Simulation summary

otherwise clean Si(001)-2×1, calculated in a cell of four dimers, reaction H* + H* → H2(g) (recombinative desorption) at the two atoms of one dimer (Si-H and Si-H), 1.18 nm² cell by transition-state theory on HSE06-D3(BJ)//r2SCAN+rVV10 (remark: r2SCAN+rVV10 missed its lab check on barriers) => log10 of the rate constant of crossing the barrier in s⁻¹ (400 °C) -4.2, log10 of the rate constant of crossing the barrier in s⁻¹ (600 °C) -0.2, log10 of the rate constant of crossing the barrier in s⁻¹ (800 °C) 2.4, log10 of the rate constant of crossing the barrier in s⁻¹ (1000 °C) 4.2